Simulation summary

- BaAuZnIn (R3m): r²SCAN E_f -0.50 eV atom⁻¹
- CsSrCO₃F (P6̄m2): r2SCAN+D3(BJ)-ATM E_f -2.64 eV atom⁻¹